Simulation summary

Compound, Theory, Remark, ΔEv (film relative to the substrate) [eV], ΔEc (film relative to the substrate) [eV]
"tetragonal ZnSnSb2 (110)/tetragonal InGaSb2 (112) [zincblende (110)] interface, fit 2", HSE, not checked against measurements, -0.02, 0.23